Calculated properties

Al4In3As7 (space group R3m, No. 160); GGA-PBEsol; elastic constant C13: 35.45 GPa; elastic constant C33: 123.8 GPa; elastic constant C44: 28.98 GPa; Poisson's ratio (Hill average): 0.280; Vickers hardness (empirical estimate): 4.992 GPa; longitudinal speed of sound in a polycrystal: 4.836 km/s
Ag2WSe4 (space group I-42m); BEEF-vdW (remark: doubtful: it relaxed to a cell whose proportions differ from the given one's by over 8%); elastic constant C13: 3.87 GPa; elastic constant C33: 8.89 GPa; elastic constant C44: 4.55 GPa; Poisson's ratio (Hill average): 0.229
CuMoBa2N (space group P4/mmm, No. 123); GGA-PBEsol; elastic constant C13: 20.63 GPa; elastic constant C33: 268.5 GPa; elastic constant C44: 15.65 GPa; Poisson's ratio (Hill average): 0.294; longitudinal speed of sound in a polycrystal: 3.838 km/s; transverse speed of sound in a polycrystal: 2.071 km/s
CuPtTi (space group P-6m2, No. 187); HSE; elastic constant C13: 88.86 GPa; elastic constant C33: 365.9 GPa; elastic constant C44: 9.83 GPa; Poisson's ratio (Hill average): 0.423; longitudinal speed of sound in a polycrystal: 4.414 km/s; transverse speed of sound in a polycrystal: 1.615 km/s
Zn2HgCdS4 (space group R3m, No. 160); GGA-PBEsol; elastic constant C13: 47.42 GPa; elastic constant C33: 123.5 GPa; elastic constant C44: 19.70 GPa; Poisson's ratio (Hill average): 0.349; longitudinal speed of sound in a polycrystal: 4.250 km/s; transverse speed of sound in a polycrystal: 2.049 km/s
Al5GaN5Sb (space group R3, No. 146); GGA-PBEsol; elastic constant C13: 76.20 GPa; elastic constant C33: 268.3 GPa; elastic constant C44: 61.40 GPa; Poisson's ratio (Hill average): 0.281; longitudinal speed of sound in a polycrystal: 7.451 km/s; transverse speed of sound in a polycrystal: 4.109 km/s
Mo3S5Se (space group P3m1, No. 156); rVV10; elastic constant C13: 16.36 GPa; elastic constant C33: 52.35 GPa; elastic constant C44: 15.08 GPa; Poisson's ratio (Hill average): 0.241
Rh2BaSi (space group R-3m, No. 166); GGA-PBEsol; elastic constant C13: 40.96 GPa; elastic constant C33: 100.5 GPa; elastic constant C44: 11.69 GPa; Drude plasma energy (mean over directions): 3.700 eV; Drude plasma energy (in the basal plane): 3.919 eV; Drude plasma energy (along c): 3.215 eV